Simulation summary

crystal	case	theory	mean bond length from Y to the ligand's phosphoryl O [Å]	mean bond length from Y to water [Å]	number of hydrogen bonds donated to the outer waters	number of hydrogen bonds accepted from the outer waters
[Y(H2PO4)(H2O)7]2+ cation in aqueous media	square antiprismatic, singlet, ligand bound by 1 phosphoryl O, protonated at phosphoryl O ×2; ligand, in any protonation state: phosphate	B3LYP-D4/C-PCM with 12 explicit outer waters	2.256	2.436	12	4